Simulation summary

According to PW91, Fe2Co3Pd3 (R-3m, no. 166) (remark: doubtful: it includes the strain energy of another functional's geometry) has a formation enthalpy of 0.08 eV/atom.
At the DFT-PBE level, Al5InWO12 (P1, no. 1) shows a formation enthalpy of -2.52 eV/atom.
According to DFT-PBEsol, TiBiSc2O6 (R3) has a formation enthalpy of -2.83 eV/atom.
According to DFT-PBEsol, Al2B3P5 (R3m) has a formation enthalpy of -0.21 eV/atom.
At the PET-OMat-S (machine-learned potential) level, Al3As2Sb (P3m1, no. 156) shows a formation enthalpy of -0.34 eV/atom.
At the DFT (LDA) level, HfZrNi2Si4 (Pm, no. 6) (remark: doubtful: it includes the strain energy of another functional's geometry) shows a formation enthalpy of -0.71 eV/atom.
According to PET-OMat-S (machine-learned potential), RhAl2Ni (P3m1, no. 156) has a formation enthalpy of -0.27 eV/atom.
According to DFT (LDA), copper(II) sulfate (CuSO4) (F-43m, no. 216) (remark: doubtful: it includes the strain energy of another functional's geometry) has a formation enthalpy of -1.18 eV/atom. In experiments on CuSO4 (chalcocyanite, Pnma), the formation enthalpy is -184.36 kcal/mol.
At the PET-MAD-S 1.6 (machine-learned potential) level, CsSbI4 (Cmmm, no. 65) shows a formation enthalpy of -0.94 eV/atom.
According to PBE+U, Gd2Ru2Ga (Cmce, no. 64) has a formation enthalpy of -0.39 eV/atom.
According to DFT-PBEsol, Ga3LuO6 (Cm, no. 8) has a formation enthalpy of -2.39 eV/atom.
At the DFT (LDA) level, Li2TaNbS6 (R3, no. 146) (remark: doubtful: it includes the strain energy of another functional's geometry) shows a formation enthalpy of -1.05 eV/atom.
According to DFT-PBEsol, Cu2AgSn (Fm-3m, no. 225) has a formation enthalpy of 0.03 eV/atom.
According to MACE-MPA-0 (machine-learned potential), La2NiTiS6 (Fm-3m, no. 225) has a formation enthalpy of -1.30 eV/atom.
According to DFT (LDA), copper indium diselenide (CuInSe2) (P3m1, no. 156) has a formation enthalpy of -0.35 eV/atom. In experiments on CuInSe2 (I-42d), the formation enthalpy is -200 kJ/mol.
At the DFT-PBE level, La2TaPO8 (Cm) shows a formation enthalpy of -2.84 eV/atom.